DFT results

Task: estimate the RPBE at r2SCAN's lattice result for the As–H complex (As_Ga–H_i) in zinc blende gallium arsenide (charge state -1, C_3v symmetry).
Answer: defect bond length d_H-As from a single-k-point calculation in the 64-site supercell 1.603 angstrom